Formula	Space group	Case	Functional	Remark	Result
β-Ga2O3	C2/m, No. 12	N atom occupying an O lattice site next to a Be atom occupying a Ga lattice site (N_O–Be_Ga)	r2SCAN	-	metastable acceptor ionization energy (−/0) 0.97 eV
zinc-blende InP	F-43m	O on P's site next to a vacancy of In	HSE06	O_P–v_In(+2) can rearrange into a lower defect; O_P–v_In can rearrange into a lower defect; the host may rearrange around O_P–v_In(+2)	metastable (+/2+) CTL above the VBM 0.24 eV; metastable (+/2+) CTL below the CBM 1.11 eV
monoclinic HfO2	-	La atom occupying a Hf lattice site next to an Al atom occupying a Hf lattice site (La_Hf–Al_Hf)	r2SCAN	the host may rearrange around Al_Hf–La_Hf(0)	metastable acceptor ionization energy (−/0) 0.73 eV
ordered Hf0.5Zr0.5O2	Pc, No. 7	O vacancy defect next to a Si atom occupying a Hf lattice site (Vac_O–Si_Hf), alloy in an ordered configuration	r2SCAN	-	metastable (+/2+) CTL above the VBM 3.32 eV; metastable (0/+) CTL above the VBM 3.44 eV